Crystal	Space group	System	Method	Density of electronic states g(E) within roughly 0.4 eV on either side of the Fermi level [states/eV per atom]
CuAl2Se4	P-42m	neutral Se vacancy, 28-atom cell	AM05	0.465